{"compound": "cubic ordered PbSe0.25S0.75", "space_group": "Pm-3m, cubic", "method": "PET-MAD-S 1.6 (machine-learned potential)", "mean atomic volume [Å³ per atom]": 27.5}
{"compound": "orthorhombic In3PAsSb (010) surface", "space_group": "Imm2, orthorhombic", "system": "8.9 Å film", "method": "TPSS", "ionisation energy [eV]": 4.68}
{"compound": "ordered GaTe0.375Se0.125S0.5", "system": "2D form", "method": "WC", "formation energy [eV atom⁻¹]": -0.49}
{"compound": "monoclinic Mg5ZnO6", "space_group": "C2/m, monoclinic", "method": "PBE", "smallest interatomic separation [Å]": 2.105}